Calculated properties

[rev-vdW-DF2] bare tetragonal SrTiO3(001), SrO-ended, ordered monolayer of the carboxylic acid C11H5F17O2 (R-COOH → RCOO* + H*, R = 1H,1H,2H,2H-perfluorodecyl, H* on a surface anion) (remark: not checked against measurements; a small difference, which magnifies errors): reaction energy per added molecule (on going from 1.65 to 2.20 per nm², negative if favourable) = -2.4 eV, reaction energy per added molecule (on going from 2.20 to 3.30 per nm², negative if favourable) = -2.4 eV
[hybrid DFT (HSE06)] interstitial H in amorphous In-Al-Zn oxide (In:Al:Zn = 3:1:2), mean over 6 sites with 2 In around the site, Fermi level at the conduction band minimum, against ½H2 (remark: a learned potential made the glass; not checked against measurements): formation energy (charge -1, counting only the hydride at -1) = 1.15 eV
[r2SCAN ΔSCF on r2SCAN+rVV10 geometries] hydroxyl-covered monoclinic ZrO2(-111) with a bridging OH density of 4.5 × 10¹⁴ cm⁻², Ti atom (in Cl3Ti; bonded to 3 Cl, and to 2 O of the surface) of the adsorbed product of the step O-H* + TiCl4 → O-TiCl3* + HCl, surface coverage 0.75 nm⁻² (remark: not checked against measurements; the product may have lower forms; less sure for a transition metal in a compound): initial-state part of the Ti 2p3/2 shift (relative to Ti bonded to 4 Cl in gaseous TiCl4) = -1.66 eV
[DFT (r2SCAN)] MgO (Fm-3m), Al on Mg's site next to Li on Mg's site, charge 0, atom: Li with 6 O at 2.13 to 2.18 Å, part of the defect: Bader charge of Li (ground state) = 0.86 e
[r2SCAN+rVV10] orthorhombic Pca2_1 HfO2:Mg (3.12% of cation sites) with compensating vacancies on 1.56% and additional uncompensated vacancies on 1.56% of the O sites, stress-free boundary conditions, one quasirandom Hf31MgO62 simulation cell, whole-cell polarization switching that swaps polar and spacer layers (remark: not checked against measurements): energy of the reversed state relative to the start, with the dopants left in place = 25.0 meV per formula unit, spontaneous polarization (half the charge switched along c) = 51.1 μC/cm²
[rev-vdW-DF2] elementary step RuOF4* → RuOF3* + F* on F-covered Ru(0001) with 11.8 preadsorbed F atoms per nm², cell cross-section 1.02 nm^2: Ru-F distance in the transition state (breaking bond) = 2.63 Å, magnitude of the transition state's imaginary frequency (rigid slab) = 49 cm-1, net Bader charge on the adsorbate in the transition state = -1.37 e, zero-point correction to the forward barrier = -0.01 eV
[ωB97X-D3(BJ)] gas-phase oxidative-addition pathway from RhCl3 + GeH4 to RhH(GeH3)Cl3 (remark: a species has a lower, rearranged form): Hirshfeld charge on the Rh in the product = 0.40 e
[LC-ωPBE-D3(BJ)/SMD//B3LYP-D4] rupture of the Ga-N linkage in the Ga(OH)F(H2O)-NHGa(OH)2(H2O) cluster (a model of GaN) by H2O2 with its O-O bond intact, in water, explicit solvation by 3 further H2O, 1 mol dm⁻³ etchant, mechanism in which the metal first coordinates the new ligand (remark: this method missed its lab check; the change with temperature is unreliable; the metal has fewer neighbors than in many solids, so may react far more easily than its film; the metal may hold too few waters; ωB97M-V's barriers on metals are below measured ones; forms with a further bridge, which can be much lower, were left out): log10 of the Eyring rate per bond in s⁻¹ (80 °C, 1 mol/L of etchant) = -0.4
[HISS] wurtzite GaN (P63mc), Be on Ga's site next to Ca on Ga's site, net spin 0 μB at charge 0 and 1 μB at charge -1 (remark: this method missed its lab check): transition level above valence band (0/-1) = 1.06 eV, transition level below conduction band (0/-1) = 3.00 eV
[r2SCAN+rVV10] Al3O3N (amorphous), reaction Al-O + H2 → Al-H + H-O of one molecule with one Al-O bond, one representative 1.84 Å bond, attacked Al coordinated by 3 O and 1 N, leaving O by 3 Al at 112° and 141° to that bond (remark: a learned potential made the glass; other bonds change too; the molecule falls apart with no barrier): zero-point correction to the reaction energy (from the free gas and the empty glass) = 0.28 eV
[r2SCAN on HSE06 geometries] alpha-Al2O3, complex formed by silicon incorporated on the aluminum sublattice and silicon incorporated on the aluminum sublattice (Si_Al–Si_Al), charge -1, spin 1/2, about C3 symmetry, nucleus: Al with 6 O at 1.84 to 2.03 Å, 3.16 Å from the atom with the most spin, mean of 3 alike (remark: this charge is never the stable one; the isotropic part lacks core polarization): isotropic ²⁷Al hyperfine coupling a = 7.78 MHz, axial ²⁷Al hyperfine coupling b (A∥ = a + 2b) = 0.74 MHz
[r2SCAN on HSE06 geometries] rutile SnO2 (P42/mnm), Os on Sn's site, charge +3, spin 1/2, about D2h symmetry, nucleus: Sn with 6 O at 2.03 to 2.18 Å, 3.24 Å from the atom with the most spin, mean of 2 alike (remark: the isotropic part lacks core polarization): isotropic ¹¹⁹Sn hyperfine coupling a = -684 MHz, axial ¹¹⁹Sn hyperfine coupling b (A∥ = a + 2b) = -25.6 MHz
[hybrid DFT (HSE06)] AlN, antimony incorporated on the nitrogen sublattice (Sb_N), μ_tot(q = +4) = 0 μB, μ_tot(q = +3) = 1 μB, q = +3 in a metastable atomic configuration (remark: one charge is never the lowest (negative U); the spin is unsure; an unsure charge correction): transition level above valence band (+4/+3) = 0.53 eV, transition level below conduction band (+4/+3) = 5.06 eV
[LAK with a full core hole on r2SCAN geometries] non-crystalline In-Zn oxide of metal composition In:Zn = 1:5, O atom (neighbours Zn at 1.94 Å (which has 4 O), Zn at 2.02 Å (4 O), In at 2.11 Å (5 O), In at 2.31 Å (5 O); 2.4 Å from the defect) at an O vacancy (charge +2; the missing O was bonded to 2 In and 2 Zn; nearest metals Zn at 2.3 Å, Zn at 2.4 Å, In at 2.4 Å, In at 2.7 Å and Zn at 2.9 Å), 1 eV smearing, energy calibration from the experimental ZnO peak position (remark: not checked against measurements; a learned potential made the glass): peak cross-section of the O K-edge absorption (1st of 3 peaks) = 1.18 Mb, peak cross-section of the O K-edge absorption (2nd of 3 peaks) = 0.53 Mb, peak cross-section of the O K-edge absorption (3rd of 3 peaks) = 0.44 Mb
[r2SCAN+rVV10 on rev-vdW-DF2 geometries] bare Al(111), ordered monolayer of C6H6O (R-OH → RO* + ½ H2, R = phenyl), 3.63 molecules per nm², 1 per cell (remark: not checked against measurements; a thicker slab binds a little more weakly): reaction energy per molecule (from the uncoated surface and the gas, negative if favourable) = -1.32 eV
[B3LYP-D4/C-PCM] TS1 for Ga-N cleavage of Ga(OH)2(H2O)-NHGa(OH)2(H2O) (GaN cluster model) by HF + H3O⁺ in aqueous solution, 3 further explicit waters, etchant at 1 mol/L, its parts already together, a path on which the metal first binds the new group; at this point: Ga-F forms: magnitude of the imaginary frequency = 101 cm-1
[DFT (PBEsol)] Rh (Fm-3m), P solute substituting for Rh at the edge dislocation with Burgers vector 1/2⟨110⟩, Burgers vector b = 1/2⟨110⟩, ξ = ⟨112⟩, glide on (111), linear defect density of 1 per 9.3 Å (remark: the same calculation in r2SCAN missed its lab check in other metals): binding energy to the dislocation (positive if they attract) = 1.00 eV
[r2SCAN+rVV10] a single F adatom on monolayer MoSe2 (remark: this method missed its lab check on barriers; the program warned about an electronic state): hopping diffusion barrier in the easiest direction = 0.363 eV
[r2SCAN ΔSCF on r2SCAN+rVV10 geometries] fluorinated wurtzite ZnO(10-10) slab, 11.9 F per nm², surface Zn atom (bonded to 2 F and 2 O, and to Br of the adsorbate; 2.6 Å below the adsorbate-free surface's top heavy atom) beside reacted HBr (split into Br (on Zn) and H (on O)), surface coverage 0.75 nm⁻² (remark: its lab check passed, but had no case like this; the surface is metastable, as it has a lower form; other products may be lower): core-level Zn 2p3/2 binding-energy shift (relative to the substrate's own line) = 0.63 eV, initial-state part of the Zn 2p3/2 shift (relative to the substrate's own line) = 0.17 eV, final-state (screening) part of the Zn 2p3/2 shift (relative to the substrate's own line) = 0.46 eV
[ωB97M-V/SMD//B3LYP-D4] second transition state in the aqueous cleavage of the Si-O bond of Si(OH)3-OSi(CH3)3 (a cluster model of a silylated oxide or low-k film) by water (helped by H3PO4), 3 further explicit waters, etchant at 1 mol/L, associative path; at this point: 2 H transfers: Si-O Wiberg bond order (bond to the leaving group) = 0.47, intrinsic atomic orbital charge on the central Si = 1.88 e, intrinsic atomic orbital charge on the leaving O = -0.90 e
[DFT (r2SCAN)] non-crystalline In-Zn oxide of metal composition In:Zn = 1:1, Zn atom (bonded to 5 O; to 4 O without the defect; 3.83 Å from the defect) at an O vacancy with one H 2.2 Å away (charge -1; as H on metal; the missing O was bonded to 2 In and 1 Zn; the metals nearest to the vacant site are Zn at 1.7 Å, In at 1.7 Å, In at 1.9 Å, Zn at 3.1 Å and Zn at 3.5 Å) (remark: such values missed their lab check; a learned potential made the glass; it may ionize in a larger cell; metals trap two of the electrons, and in HSE06 such forms are almost never as stable as charge +1): quadrupole coupling C_Q of ⁶⁷Zn = -37.8 MHz, field-gradient asymmetry η = 0.33
[r2SCAN ΔSCF on r2SCAN+rVV10 geometries] Cl-covered Si(100)-p(2×1) with all dimers doubly occupied (one Cl per dimer Si), C atom (in CH4Al; bonded to 3 H and Al) of reacted AlHMe2 (split into CH4AlCl (with Cl from the slab, on Cl) and CH3 (on Si)), surface coverage 0.85 nm⁻² (remark: its lab check passed, but had no case like this; other products may be lower): core-level C 1s binding energy (from the vacuum level of the adsorbate-free surface, calibrated to one measured line) = 288.41 eV
[HSE06 on r2SCAN geometries] amorphous In-Ga oxide (In:Ga = 1:2), Ga atom (bonded to 5 O; to 6 O without the defect; 2.10 Å from the defect) at an O vacancy (charge 0; the missing O was bonded to 2 In and 2 Ga; nearest metals In at 1.8 Å, Ga at 2.1 Å, Ga at 2.1 Å, In at 2.6 Å and Ga at 3.3 Å) (remark: such values missed their lab check; a learned potential made the glass): quadrupole coupling C_Q of ⁷¹Ga = -20.9 MHz
[hybrid DFT (HSE06)] β-Ga2O3 (C2/m), Zn on Ga's site next to interstitial Li, in its lowest form at each charge (remark: not checked against measurements): relaxation volume (charge +2, Fermi level at the valence band top) = 12.8 Å³, relaxation volume (charge +2, Fermi level at the conduction band bottom) = 27.7 Å³
[dielectric-dependent r2SCAN hybrid on r2SCAN geometries] GaP (F-43m), substitutional C on the P site at the P core of a Lomer dislocation, Burgers vector 1/2⟨110⟩, line along ⟨110⟩, glide plane (001), core structure: 5/7 ring, one defect per 15.4 Å of line (remark: the same calculation in r2SCAN missed its lab check in Si; includes the potential of a charged line, which depends on the cell; the crystal between the cell's cores is strongly sheared): binding energy to the dislocation (positive if they attract, charge -1) = 1.36 eV
[r2SCAN + defect scattering theory] Al6Re (Cmcm), off-center substitutional Cl at the Al site, Al on Wyckoff site 8f (remark: not checked against measurements; only the initial slope, as a whole at.% may add far less; only metastable, as the same atoms are lower as a pair): residual resistivity in the dilute limit (averaged over directions) = 84.3 μΩ cm per at.%, residual resistivity in the dilute limit (along a) = 131 μΩ cm per at.%, residual resistivity in the dilute limit (along b) = 67.0 μΩ cm per at.%, residual resistivity in the dilute limit (along c) = 54.9 μΩ cm per at.%
[r2SCAN on HSE06 geometries] zircon-type O4SiZr, complex formed by nitrogen incorporated on the oxygen sublattice and nitrogen incorporated on the oxygen sublattice (N_O–N_O), charge -1, spin 1/2, about C1 symmetry, nucleus: Zr with 2 N at 2.04 to 2.26 Å and 6 O at 2.17 to 2.38 Å, 2.26 Å from the atom with the most spin (remark: this charge is never the stable one; the isotropic part is numerically unsure by about 3 MHz; the isotropic part lacks core polarization; in a test radical the isotropic part was over 25% off the all-electron value): isotropic ⁹¹Zr hyperfine coupling a = 9.45 MHz
[transition-state theory on HSE06-D3(BJ)//r2SCAN+rVV10] β-Si3N4(0001) with 6.0 NH2 and 6.0 NH per nm², etch step (*N)2(*NH)Si(CF3) + HCl(g) → (*N)2(*NH)SiCl + CHF3(g) (HCl replacing CF3), 1.50 nm² cell (remark: r2SCAN+rVV10 missed its lab check on barriers; a higher saddle may lie on the way; a proton is already shared or passed in the adsorbed state): log10 of the rate constant of crossing the barrier in s⁻¹ (from the adsorbed state, 25 °C) = -37.0, log10 of the rate constant of crossing the barrier in s⁻¹ (from the adsorbed state, 250 °C) = -15.1, log10 of the rate constant of crossing the barrier in s⁻¹ (from the adsorbed state, 600 °C) = -3.4
[r2SCAN+rVV10//rev-vdW-DF2] reaction vtms* → Si(CH3)3* + CH2CH* on Al/Cu-terminated η2-CuAl(001) (axes b < c < a), vtms: vinyltrimethylsilane, SiC5H12 (remark: the same calculation in rev-vdW-DF2 missed its lab check): activation barrier from the adsorbed reactant = 1.77 eV, energy of the transition state relative to the gas-phase reactant = 0.10 eV
[DFT (r2SCAN)] Ge (Fd-3m), interstitial Ge at the 90° Shockley partial, Burgers vector 1/6⟨112⟩, line along ⟨110⟩, glide plane (111), core structure: glide set, with the single-period reconstruction, one defect per 16.1 Å of line: distance of its best site from the core's centre (charge 0) = 3.5 Å, excess Voronoi volume of its best site in the clean core (charge 0) = 1.6 %
[DFT (r2SCAN)] amorphous In-Ga-Zn-O (In:Ga:Zn = 1:4:1), O atom (bonded to 1 In and 2 Ga at 1.86 to 2.06 Å), sample 3, generated by quenching, no defect introduced (remark: such values missed their lab check; a learned potential made the glass): quadrupole coupling C_Q of ¹⁷O = 4.18 MHz, field-gradient asymmetry η = 0.60
[transition-state theory with Eckart tunneling on ωB97M-V//ωB97X-D3(BJ)] the gas-phase protolysis ZrCl3F + HF → ZrCl2F2 + HCl (remark: this method missed its lab check on rates): log10 of the reaction probability per collision (100 °C, high-pressure limit) = -3.5, log10 of the reaction probability per collision (200 °C, high-pressure limit) = -3.6, log10 of the reaction probability per collision (300 °C, high-pressure limit) = -3.6, log10 of the reaction probability per collision (400 °C, high-pressure limit) = -3.6